Computed values

## Mo2V4MnTi (space group Pmmn, #59), (2,2) superlattice
r2SCAN results
cell volume per atom: 14 Å³/atom

## Ag4PtAu (space group P-3m1), 3 + 3 superlattice
r2SCAN results
density of electronic states g(E) within roughly 0.4 eV on either side of the Fermi level: 0.297 states/eV per atom